DFT results

| Crystal | Symmetry | Theory | Remark | net magnetic moment μ [μB per atom] |
|---|---|---|---|---|
| Cd2ZnBeTe4 | I-4 | HSE06+D3 | - | 0.0 |
| CaPt | Cmcm | DFT (r2SCAN) | - | 0.0 |
| Cu3As | I4/mmm | DFT (r2SCAN) | - | 0.0 |
| hexagonal Ni2In | - | DFT (PBEsol) | - | 0.0 |
| Y2AsO2 | P42/mnm | DFT (r2SCAN) | - | 0.0 |
| TlPaO3 | Fd-3m | DFT (r2SCAN) | - | 0.0 |
| Pd7Al13 | P3m1 | DFT (r2SCAN) | - | 0.0 |
| Cs3O(PF6) | P4/mbm | r²SCAN+rVV10 | - | 0.0 |
| MgHfSe3 | R-3 | r²SCAN+rVV10 | - | 0.0 |
| ordered CaHf0.5Zr0.5O3 | P21/c | hybrid DFT (HSE06) | - | 0.0 |
| SrAg7FeV7F48 | C2/m | r²SCANh | the magnetic order is undecided | 0.1 |
| Sr3LaAsTe2Se | R3m | r²SCAN+rVV10 | - | 0.0 |
| Ra2GeO4 | Pbam | DFT (r2SCAN) | - | 0.0 |
| Lu3Pd4 | I4/mmm | r²SCAN+rVV10 | - | 0.0 |
| La48Ni15N | Cm | DFT (r2SCAN) | the magnetic order is undecided | 0.0 |
| Ti2W2C3 | Cmmm | DFT (PBEsol) | - | 0.0 |
| BeTiN2 | Pna21 | DFT (r2SCAN) | - | 0.0 |
| K3CaY3Sc6Ni6Bi8Se3 | P3m1 | r²SCAN+rVV10 | the magnetic order is undecided | 0.0 |
| Pb3S2F2 | I213 | DFT (r2SCAN) | - | 0.0 |
| Li4AgI5 | I-4 | r²SCAN+rVV10 | - | 0.0 |
| BaB6 | Pm-3m | r²SCAN+rVV10 | - | 0.0 |
| NaSbN2 | R-3m | r²SCAN+rVV10 | - | 0.0 |
| AgB3O5 | P-62c | DFT (r2SCAN) | - | 0.0 |
| La6AsS5 | C2/m | DFT (PBEsol) | - | 0.0 |